Computed values

When a P atom (bonded to 4 In at 2.60 to 2.69 Å; 2.6 Å from the defect's centre; 1.6 Å into the InP from the interface) at an In dangling bond (backed by two P and one O) (charge +1; 0.6 Å into the InP from the interface) in a stack of Al2O3 on In-terminated InP(001) is calculated with HSE06 ΔSCF (remark: atoms' shifts narrowly missed their lab check; one small model of the interface; the defect has rebonded away from its first site), the defect-induced shift in the P 2p binding energy of the same atom is 0.68 eV.